Calculations on an ordered alloy with Cd substituting for 1 of 8 Ga atoms in gallium arsenide (F-43m) (electrically neutral F-43m cell of Ga7CdAs8, tensile test along [111], fully relaxed apart from the imposed strain) with HSE06 on r2SCAN geometries (remark: on a coarse k-mesh that may miss the band edges) yield a band gap (from the highest filled to the lowest empty level, so zero if the guest adds carriers, at r2SCAN's highest stress) of 0.00 eV.
With r2SCAN-D4//ωB97X-D3(BJ), we obtain for the gas-phase dissociative electron attachment e⁻ + P(vinyl)3 → P(vinyl)2 + C2H3⁻ (remark: not checked against measurements) a thermochemical threshold energy at 0 K of 2.31 eV.